Q: What does DFT (r2SCAN) give for EuAgAl3 (I4mm)?
A: The elastic stiffness c13 is 55.82 GPa, the elastic stiffness c33 is 103.1 GPa, the elastic stiffness c44 is 45.35 GPa, the max. atomic spin moment ms is 6.786 μB, the Voigt-Reuss-Hill Poisson ratio ν_VRH is 0.263 and the longitudinal wave velocity of the polycrystalline aggregate is 4.731 km/s.

Task: estimate the DFT-LDA result for CaMnIrGe2 (I-4m2).
Answer: elastic stiffness c13 93.05 GPa, elastic stiffness c33 194.7 GPa, elastic stiffness c44 62.55 GPa, max. atomic spin moment ms 2.440 μB, MAE (positive for easy axis) 0.298 meV/atom and magnetocrystalline anisotropy constant K (K > 0 for an easy axis) 2.865 MJ/m³

Q: What does HSE12s give for GdYIn2Al4 (P4/mmm)?
A: The elastic stiffness c13 is 34.83 GPa, the elastic stiffness c33 is 143.4 GPa, the elastic stiffness c44 is 52.92 GPa, the max. atomic spin moment ms is 7.172 μB, the Voigt-Reuss-Hill Poisson ratio ν_VRH is 0.197 and the longitudinal wave velocity of the polycrystalline aggregate is 4.967 km/s.

Q: What does DFT (r2SCAN) give for Rb2CaF2I2 (I4/mmm)?
A: The elastic stiffness c13 is 6.39 GPa, the elastic stiffness c33 is 26.35 GPa, the elastic stiffness c44 is 9.09 GPa, the Voigt-Reuss-Hill Poisson ratio ν_VRH is 0.229, the longitudinal wave velocity of the polycrystalline aggregate is 3.106 km/s and the transverse elastic wave velocity in the polycrystal is 1.841 km/s.

Q: What does DFT (PBEsol) give for Ca2CoPt3 (R-3m) (remark: not the ground state)?
A: The elastic stiffness c13 is 76.34 GPa, the elastic stiffness c33 is 229.3 GPa, the elastic stiffness c44 is 45.84 GPa, the max. atomic spin moment ms is 1.448 μB, the Voigt-Reuss-Hill Poisson ratio ν_VRH is 0.292 and the longitudinal wave velocity of the polycrystalline aggregate is 4.271 km/s.

Task: estimate the DFT (PBEsol) result for Mo2RhNi (P4/mmm).
Answer: elastic stiffness c13 204.9 GPa, elastic stiffness c33 409.8 GPa, elastic stiffness c44 178.0 GPa, Voigt-Reuss-Hill Poisson ratio ν_VRH 0.291, longitudinal wave velocity of the polycrystalline aggregate 6.490 km/s and transverse elastic wave velocity in the polycrystal 3.521 km/s

Task: estimate the hybrid DFT (HSE06) result for LaFe2Ge (P63/mmc) (remark: doubtful: the cell isn't fully relaxed).
Answer: elastic stiffness c13 30.26 GPa, elastic stiffness c33 98.34 GPa, elastic stiffness c44 24.45 GPa, max. atomic spin moment ms 2.958 μB, Voigt-Reuss-Hill Poisson ratio ν_VRH 0.261 and longitudinal wave velocity of the polycrystalline aggregate 4.378 km/s

Q: What does DFT (PBEsol) give for HfZrTi2V2Ru2 (P-4m2) (remark: not the ground state)?
A: The elastic stiffness c13 is 100.0 GPa, the elastic stiffness c33 is 249.3 GPa, the elastic stiffness c44 is 58.40 GPa, the max. atomic spin moment ms is 1.683 μB, the Voigt-Reuss-Hill Poisson ratio ν_VRH is 0.313 and the longitudinal wave velocity of the polycrystalline aggregate is 5.181 km/s.

Task: estimate the DFT (r2SCAN) result for PtAl (P63/mmc).
Answer: elastic stiffness c13 105.9 GPa, elastic stiffness c33 391.7 GPa, elastic stiffness c44 83.86 GPa and Voigt-Reuss-Hill Poisson ratio ν_VRH 0.383

Q: What does DFT (PBEsol) give for Sr2PdH4 (I4/mmm)?
A: The elastic stiffness c13 is 24.29 GPa, the elastic stiffness c33 is 77.84 GPa, the elastic stiffness c44 is 16.92 GPa, the Voigt-Reuss-Hill Poisson ratio ν_VRH is 0.270, the longitudinal wave velocity of the polycrystalline aggregate is 3.936 km/s and the transverse elastic wave velocity in the polycrystal is 2.210 km/s.

Task: estimate the DFT (r2SCAN) result for NiCrSb2 (P63/mmc) (remark: not the ground state).
Answer: elastic stiffness c13 53.79 GPa, elastic stiffness c33 122.9 GPa, elastic stiffness c44 39.61 GPa, max. atomic spin moment ms 3.800 μB, Voigt-Reuss-Hill Poisson ratio ν_VRH 0.293 and longitudinal wave velocity of the polycrystalline aggregate 3.941 km/s

Task: estimate the DFT (r2SCAN) result for MoFeIr2 (P4/mmm).
Answer: elastic stiffness c13 233.1 GPa, elastic stiffness c33 554.4 GPa, elastic stiffness c44 241.7 GPa, Voigt-Reuss-Hill Poisson ratio ν_VRH 0.245, longitudinal wave velocity of the polycrystalline aggregate 6.135 km/s and transverse elastic wave velocity in the polycrystal 3.567 km/s

Q: What does DFT (PBEsol) give for W2RuCo (P4/mmm)?
A: The elastic stiffness c13 is 236.9 GPa, the elastic stiffness c33 is 474.9 GPa, the elastic stiffness c44 is 178.3 GPa and the Voigt-Reuss-Hill Poisson ratio ν_VRH is 0.311.

Q: What does vdW-DF2 give for BaBi2O4 (R-3m)?
A: The elastic stiffness c13 is 35.84 GPa, the elastic stiffness c33 is 72.49 GPa, the elastic stiffness c44 is 20.96 GPa and the Voigt-Reuss-Hill Poisson ratio ν_VRH is 0.371.

Task: estimate the DFT-LDA result for TiCrIr6 (P4/mmm).
Answer: elastic stiffness c13 251.0 GPa, elastic stiffness c33 586.6 GPa, elastic stiffness c44 287.2 GPa, max. atomic spin moment ms 0.380 μB, MAE (positive for easy axis) -0.017 meV/atom and magnetocrystalline anisotropy constant K (K > 0 for an easy axis) -0.197 MJ/m³

Q: What does DFT (PBEsol) give for NiSiP2 (P-4m2)?
A: The elastic stiffness c13 is 105.5 GPa, the elastic stiffness c33 is 199.4 GPa, the elastic stiffness c44 is 53.65 GPa, the Voigt-Reuss-Hill Poisson ratio ν_VRH is 0.336, the longitudinal wave velocity of the polycrystalline aggregate is 6.856 km/s and the transverse elastic wave velocity in the polycrystal is 3.411 km/s.

Task: estimate the DFT (PBEsol) result for PtAg3 (I4/mmm).
Answer: elastic stiffness c13 139.9 GPa, elastic stiffness c33 181.3 GPa, elastic stiffness c44 69.23 GPa, Voigt-Reuss-Hill Poisson ratio ν_VRH 0.370, longitudinal wave velocity of the polycrystalline aggregate 3.978 km/s and transverse elastic wave velocity in the polycrystal 1.806 km/s

Q: What does DFT (r2SCAN) give for PtNi6Cu (P4/mmm)?
A: The elastic stiffness c13 is 173.8 GPa, the elastic stiffness c33 is 283.0 GPa, the elastic stiffness c44 is 133.4 GPa, the max. atomic spin moment ms is 0.774 μB, the Voigt-Reuss-Hill Poisson ratio ν_VRH is 0.303 and the longitudinal wave velocity of the polycrystalline aggregate is 5.525 km/s.

Task: estimate the DFT (PBEsol) result for RaMgSbH (P3m1).
Answer: elastic stiffness c13 20.53 GPa, elastic stiffness c33 37.50 GPa, elastic stiffness c44 28.81 GPa, Voigt-Reuss-Hill Poisson ratio ν_VRH 0.221, longitudinal wave velocity of the polycrystalline aggregate 3.379 km/s and transverse elastic wave velocity in the polycrystal 2.022 km/s

Task: estimate the DFT (PBEsol) result for AgLi2IrH6 (P-3m1).
Answer: elastic stiffness c13 2.54 GPa, elastic stiffness c33 197.8 GPa, elastic stiffness c44 0.95 GPa and Voigt-Reuss-Hill Poisson ratio ν_VRH 0.331

Q: What does DFT (r2SCAN) give for InAl4Sb2As3 (I-4m2)?
A: The elastic stiffness c13 is 46.44 GPa, the elastic stiffness c33 is 95.79 GPa, the elastic stiffness c44 is 46.02 GPa, the Voigt-Reuss-Hill Poisson ratio ν_VRH is 0.260, the empirically predicted hardness HV is 5.438 GPa and the longitudinal wave velocity of the polycrystalline aggregate is 5.062 km/s.

Task: estimate the r2SCAN+rVV10 result for MnFe3In4 (P4/mmm) (remark: doubtful: it relaxed to a cell whose proportions differ from the given one's by over 8%).
Answer: elastic stiffness c13 57.13 GPa, elastic stiffness c33 137.6 GPa, elastic stiffness c44 48.86 GPa, max. atomic spin moment ms 3.769 μB, orbital part of the moment on the most strongly magnetic element 0.009 μB and Voigt-Reuss-Hill Poisson ratio ν_VRH 0.285

Q: What does DFT (PBEsol) give for zirconium germanate (R-3m)?
A: The elastic stiffness c13 is 207.7 GPa, the elastic stiffness c33 is 205.1 GPa, the elastic stiffness c44 is 184.5 GPa, the Voigt-Reuss-Hill Poisson ratio ν_VRH is 0.365, the longitudinal wave velocity of the polycrystalline aggregate is 6.932 km/s and the transverse elastic wave velocity in the polycrystal is 3.193 km/s.

Q: What does DFT (PBEsol) give for TiCuAl2 (P4/mmm) (on the lattice of TiPtAl2)?
A: The elastic stiffness c13 is 78.28 GPa, the elastic stiffness c33 is 143.1 GPa, the elastic stiffness c44 is 93.33 GPa, the Voigt-Reuss-Hill Poisson ratio ν_VRH is 0.245, the longitudinal wave velocity of the polycrystalline aggregate is 6.372 km/s and the transverse elastic wave velocity in the polycrystal is 3.705 km/s.